Calculated properties

BuNH2 adsorbed on W(110), with half a layer of O in threefold hollows (2×1), molecularly adsorbed at 0.88 per nm² by vdW-DF2 -> shortest bond from adsorbate N to surface W 2.42 Å